* SnZrS2Se2 (C2/m): r²SCAN+D3(BJ) D_calc 4.822 g/cc, mean nearest-neighbour distance 2.612 Å, lattice constant a 13.67 Å, unit cell dimension b 3.728 Å, lattice parameter c 6.568 Å, lattice angle β of the conventional cell 117.3 deg